DFT results

A surface O atom (bonded to 3 La, and to Hf of the adsorbate; 0.2 Å above the adsorbate-free surface's top heavy atom) beside intact adsorbed Hf(NMe2)4 on bare (0001)-oriented slab of hexagonal La2O3 (adsorbed at a surface density of 0.83 × 10¹⁴ per cm²) was studied in r²SCAN on r²SCAN+rVV10 geometries, where its initial-state Bader charge of O (no core hole) equals -1.38 e.
A pair made of indium at the gallium position and magnesium at the gallium position in monoclinic Ga2O3 (charge -1, on the Ga site with 6 O at 1.94 to 2.07 Å, atom: O with 2 Ga at 1.84 to 2.01 Å, 1 Mg at 2.07 Å and 1 In at 2.17 Å, 2.1 Å from the defect) was studied in r2SCAN, where its ground-state partial charge on oxygen from Bader analysis equals -1.35 e and its change in O Bader charge relative to the perfect crystal equals -0.04 e.
A pair made of calcium at the hafnium position and fluorine at the oxygen position in monoclinic HfO2 (O site (3 × Hf, 2.04–2.14 Å), q = -1) was studied in r2SCAN, where its O Bader charge (one atom, 2.2 Å from the defect center) equals -1.35 e, its O Bader charge (one atom, 2.3 Å from the defect center) equals -1.29 e, its O Bader charge (one atom, 2.4 Å from the defect center) equals -1.29 e, its O Bader charge (one atom, 2.7 Å from the defect center) equals -1.35 e, its Hf Bader charge (one atom, 2.7 Å from the defect center) equals 2.65 e and its O Bader charge (one atom, 2.9 Å from the defect center) equals -1.34 e.
Within r²SCAN on r²SCAN+rVV10 geometries, a surface O atom (bonded to H and Si, and to Mn of the adsorbate; donating an H bond to O; 0.3 Å below the adsorbate-free surface's top heavy atom) beside the adsorbed product of the step O-H* + Mn(MeCp)(CO)3 → O-Mn(CO)3* + MeCpH on silanol-terminated SiO2 (α-cristobalite, (101) face) with 4.9 single ≡Si–OH sites per nm² (adsorbed at a surface density of 0.61 × 10¹⁴ per cm²) (remark: the product may have lower forms) is found to have an initial-state Bader charge of O (no core hole) of -1.47 e and a q_Bader(O) with the core hole (hole charge included) of -0.95 e.
Within r2SCAN, a pair made of phosphorus at the silicon position and a hafnium monovacancy in HfSiO4 (I41/amd) (charge state -3) is found to have a q_Bader(O) averaged over 2 atoms 1.4 Å from the defect center of -1.47 e, a q_Bader(O) averaged over 2 atoms 2.5 Å from the defect center of -1.44 e, a q_Bader(O) averaged over 4 atoms 2.8 Å from the defect center of -1.46 e, a q_Bader(O) averaged over 2 atoms 3.9 Å from the defect center of -1.45 e, a q_Bader(Hf) averaged over 2 atoms 4.3 Å from the defect center of 2.71 e and a Si Bader charge (one atom, 4.5 Å from the defect center) of 3.20 e.
A surface O atom (bonded to H and 2 Al, and to W of the adsorbate; donating 2 H bonds to O; 0.1 Å below the adsorbate-free surface's top heavy atom; one of 2 alike) beside the adsorbed product of the step O-WCl4* + H2O → O-WCl3(OH)* + HCl (earlier: WCl5 binds at O-H and loses Cl as HCl) on hydroxyl-terminated α-Al2O3(0001) at a bridging OH coverage of 15.3 nm⁻² (adsorbed at a surface density of 0.73 × 10¹⁴ per cm²) was studied in r²SCAN on r²SCAN+rVV10 geometries (remark: the product may have lower forms), where its initial-state Bader charge of O (no core hole) equals -1.46 e, its q_Bader(O) with the core hole (hole charge included) equals -0.97 e and its range of initial-state O 1s core-level shifts among like atoms (max − min) equals 0.14 eV.
A surface O atom (bonded to H and Zr, and to Cl of the adsorbate; 0.9 Å above the adsorbate-free surface's top heavy atom) beside intact adsorbed Cl2 on hydroxylated monoclinic ZrO2(-111), with 4.5 bridging OH per nm² (coverage 0.75 per nm²) was studied in r²SCAN on r²SCAN+rVV10 geometries (remark: at best metastable, as a reacted form is lower; a bond of the surface opens), where its initial-state Bader charge of O (no core hole) equals -1.01 e.
Ta on Hf's site next to a vacancy of Hf in HfZrO4 (Pc) (polar orthorhombic phase, Hf and Zr in alternate (001) planes, charge -1, atom: O with 1 O at 1.48 Å and 1 Zr at 2.14 Å, 1.7 Å from the defect) was studied in r2SCAN, where its ground-state partial charge on oxygen from Bader analysis equals -0.63 e and its change in O Bader charge relative to the perfect crystal equals 0.69 e.